First-principles data

crystal & space group & case & theory & remark & result \\
\hline
Y2PdSi & P21/m & - & MACE-MPA-0 (machine-learned potential) & - & formation energy -0.85 eV per atom \\
NaAuH2S2 & Pm & - & r²SCAN & - & average volume per atom 17.4 Å³/atom \\
Pb3Te2Br2 & C2/m & - & r²SCAN & - & strong-absorption onset (α = 10 μm⁻¹) 2.039 eV; reflectance R at λ = 589 nm 39.61 %; refractive index at 589 nm 4.311; Im(ñ) at 589 nm 0.589; refractive index at 193 nm 0.904; Im(ñ) at 193 nm 1.188 \\
MnPd6In & Cmcm, No. 63 & - & PBEsol & - & volumetric mass density 11.15 g/cm^3; nearest-neighbor distance averaged over all atoms 2.747 Å; unit cell dimension a 5.581 Å; b-axis lattice constant 15.48 Å; unit-cell parameter c 5.571 Å \\
TaMoN & P4/nmm, No. 129 & - & PBEsol & - & B0 329 GPa \\
Ti5Ta & P-62m & -2.4% uniaxial strain along [0001] & HSE06 & - & theoretical band gap Eg 0.00 eV \\
Ag2CdSiS3Te & Pc, No. 7 & - & r²SCAN & - & CBM effective mass 0.22 mₑ \\
LaAlCl6 & C2, No. 5 & - & PBEsol0 & - & theoretical band gap Eg 6.49 eV \\
HfTa2AlC4 & P-1, No. 2 & - & PBEsol & - & density of states N(E) averaged over approximately EF ± 0.4 eV 0.194 states/eV per atom \\
Rh4InAl3 & P4/mmm, No. 123 & -1% biaxial strain parallel to (001) & LDA & - & density of states N(E) averaged over approximately EF ± 0.2 eV 0.315 states/eV per atom \\
ZrTiVN3 & P-3m1, No. 164 & P-3m1 ordered phase, 33% dissimilar pairs & optB86b-vdW & doubtful: it includes the strain energy of another functional's geometry & formation energy -1.67 eV per atom \\
ZrPt2S6 & C2/m, No. 12 & - & rev-vdW-DF2 & - & formation energy -0.84 eV per atom \\